Calculated properties

Ge1 Hf1 O8 Si2 [I-4m2, no. 119] / PBEsol (remark: without LO-TO splitting) / highest Γ-point phonon frequency: 1067 1/cm
BaMg2P2 [P-3m1], +1.5% biaxial strain in the (0001) plane / optB88-vdW / CBM effective mass: 0.40 m0
PdNiSi4 [R-3m], at 2.5 GPa / rSCAN / calculated energy gap: 0.00 eV
ZrWGe4 [P2], +0.5% biaxial strain in the (001) plane / PBE / V/N: 16.9 A^3/atom
Sc2InN3 [I4/mmm] / PET-OMAD-S (machine-learned potential) / bulk modulus B: 191 GPa
spinel CdGa2O4 [Fd-3m], -0.5% biaxial strain in the (001) plane / PBEsol (remark: without LO-TO splitting) / highest Γ-point phonon frequency: 696 1/cm
B1 In1 N1 Sb1 [R3m, no. 160] / PBE / theoretical density: 6.094 g/cm³ / average nearest-neighbor distance: 1.903 Å / a-axis length: 3.669 Å / cell parameter along the c axis: 18.33 Å / average distance from the B site to its first coordination shell: 1.516 Å
Hf-Zr-Au-Cu compound Hf2Zr2AuCu [C2/m, no. 12], -4.5% isotropic strain within the (010) plane / PBEsol / a-axis length: 11.15 Å / lattice parameter b: 3.375 Å / cell parameter along the c axis: 6.132 Å / theoretical density: 11.95 g/cm³ / average nearest-neighbor distance: 2.826 Å / shortest bond length from Zr to its first coordination sphere: 2.809 Å